First-principles data

r²SCAN run on Cu (Fm-3m, #225), pair of substitutional Al and Si atoms on the Cu sublattice, 108-site supercell, 2.70 Å apart, on lattice sites 2.53 Å apart, sharing 4 host neighbours finished: closest Si-Cu contact = 2.45 Å, displacement of Si from the ideal lattice site = 0.09 Å